First-principles data

[r²SCAN] BaAu3Si (No. 221): DOS within ~0.2 eV of EF = 0.297 states/eV per atom, intraband plasma frequency ωp (isotropic average) = 6.160 eV, direction-averaged ρλ = 14.39 10⁻¹⁶ Ω m², total energy with respect to the I4mm structure = 55.99 meV per atom
[PET-OMat-S (machine-learned potential)] Zr2Pd4ZnAl (P-3m1): bulk modulus K = 139 GPa
[r²SCAN] LaInTe2 (R3m), +2% uniaxial strain along [11-20]: static dielectric constant κ = 28.7
[HSE] tribasic sodium phosphate (No. 121): theoretical minimum direct band gap = 5.825 eV